First-principles data

We ran r2SCAN on the Ni2CoSe4 (001) surface (space group C2/m, monoclinic) (d_slab = 10.6 Å) and found that its surface energy per unit area is 0.98 J m⁻².
We ran r2SCAN on the In4CuNi (101) surface (space group P4/mmm, tetragonal) (d_slab = 3.6 Å) and found that its surface energy per unit area is 0.81 J m⁻².
When the PbAgAsS3 (001) surface (space group P21/c, monoclinic) (d_slab = 3.6 Å) is calculated with PBEsol, the surface energy per unit area is 0.22 J m⁻².
When the (110) surface of Zr2Al3 (space group P4/m) (9.4 Å film) is calculated with HSE12s (remark: doubtful: it includes the strain energy of another functional's geometry), the surface energy per unit area is 2.29 J m⁻².